DFT results

Task: estimate the r2SCAN result for LaNi$_2$Al$_9$ in I4$_1$/amd.
Answer: field gradient Vzz (La) -2.73 ×10²¹ V/m², field gradient's asymmetry (La) 0.00, quadrupole coupling size (La) 13.6 MHz, highest NQR line (La) 2.91 MHz, field gradient Vzz (Ni) -0.68 ×10²¹ V/m² and field gradient's asymmetry (Ni) 0.31

Q: What does r2SCAN give for tetragonal palladium(II) sulfide?
A: The field gradient Vzz (S) is -4.24 ×10²¹ V/m², the field gradient's asymmetry (S) is 0.24, the quadrupole coupling size (S) is 7.11 MHz and the highest NQR line (S) is 3.59 MHz.

Task: estimate the r2SCAN result for K$_3$NaHg$_2$F$_9$ in P$\bar{3}$m1.
Answer: field gradient Vzz (Na) -0.17 ×10²¹ V/m², field gradient's asymmetry (Na) 0.00, quadrupole coupling size (Na) 0.423 MHz and highest NQR line (Na) 0.212 MHz

Q: What does r2SCAN give for Ti$_3$MoIr in Cmcm?
A: The field gradient Vzz (Mo) is -1.39 ×10²¹ V/m², the field gradient's asymmetry (Mo) is 0.26, the quadrupole coupling size (Mo) is 0.740 MHz and the highest NQR line (Mo) is 0.219 MHz.

Q: What does r2SCAN give for V$_2$FeCo in P4/mmm?
A: The field gradient Vzz (Co) is -0.52 ×10²¹ V/m², the field gradient's asymmetry (Co) is 0.00, the quadrupole coupling size (Co) is 5.30 MHz and the highest NQR line (Co) is 1.14 MHz.

Task: estimate the r2SCAN+U result for Mn$_2$Cm$_2$O$_7$ in Fd$\bar{3}$m.
Answer: field gradient Vzz (Mn) 2.07 ×10²¹ V/m², field gradient's asymmetry (Mn) 0.00, quadrupole coupling size (Mn) 16.5 MHz and highest NQR line (Mn) 4.96 MHz

Q: What does r2SCAN give for SrCoOSe in P6$_3$mc?
A: The field gradient Vzz (Se) is -6.08 ×10²¹ V/m² and the field gradient's asymmetry (Se) is 0.12.

Task: estimate the r2SCAN result for FrLiBeF$_4$ in P2$_1$/c.
Answer: field gradient Vzz (Fr) 6.04 ×10²¹ V/m², field gradient's asymmetry (Fr) 0.28, field gradient Vzz (Li) 0.013 ×10²¹ V/m², field gradient's asymmetry (Li) 0.78, quadrupole coupling size (Li) 0.012 MHz and highest NQR line (Li) 0.007 MHz

Q: What does r2SCAN give for AgHfO(PO$_4$) in C2/c?
A: The field gradient Vzz (P) is -0.56 ×10²¹ V/m² and the field gradient's asymmetry (P) is 0.86.

Q: What does r2SCAN give for La2Cd2SbPO2 in P4mm?
A: The field gradient Vzz (Cd) is -2.04 ×10²¹ V/m², the field gradient's asymmetry (Cd) is 0.83, the field gradient Vzz (Sb) is 14.8 ×10²¹ V/m², the field gradient's asymmetry (Sb) is 0.00, the quadrupole coupling size (Sb) is 194 MHz and the highest NQR line (Sb) is 58.1 MHz.

Task: estimate the r2SCAN result for Ta$_2$NbAl in P4/mmm.
Answer: field gradient Vzz (Ta) -20.6 ×10²¹ V/m², field gradient's asymmetry (Ta) 0.09, quadrupole coupling size (Ta) 1576 MHz, highest NQR line (Ta) 337 MHz, field gradient Vzz (Nb) -2.20 ×10²¹ V/m² and field gradient's asymmetry (Nb) 0.00

Task: estimate the r2SCAN result for BaAgAl in P2$_1$/c.
Answer: field gradient Vzz (Al) 1.77 ×10²¹ V/m², field gradient's asymmetry (Al) 0.90, quadrupole coupling size (Al) 6.26 MHz and highest NQR line (Al) 1.68 MHz